{"formula": "PbCdSn2Te3Se", "sg": "Pmmm", "xc": "PET-MAD-S 1.6 (machine-learned potential)", "shear modulus (Hill average) [GPa]": 22.54, "Young's modulus (Hill average) [GPa]": 57.59, "highest zone-centre vibration of the computed cell [cm⁻¹]": 119.2, "Poisson's ratio (Hill average)": 0.277, "longitudinal speed of sound in a polycrystal [km/s]": 3.264, "transverse speed of sound in a polycrystal [km/s]": 1.812}
{"formula": "Ga₃InN₂As₂", "sg": "P3m1, trigonal", "xc": "DFT (PBEsol)", "shear modulus (Hill average) [GPa]": 37.25, "Young's modulus (Hill average) [GPa]": 97.87, "elastic constant C11 [GPa]": 135.8, "elastic constant C12 [GPa]": 53.87, "elastic constant C13 [GPa]": 57.18, "elastic constant C33 [GPa]": 190.3}